## orthorhombic NbMnLiO₄ (Imma)
MACE-MPA-0 (machine-learned potential) results
remark: not the ground state; without LO-TO splitting
highest optical phonon frequency at Γ: 639 cm-1

## hexagonal CrSbI (P6̄m2)
optB88-vdW results
average DOS within approximately ±0.2 eV of the Fermi level: 0.761 states/eV per atom
spin polarization near the Fermi level: 76.55 %
largest on-site spin moment: 3.875 μB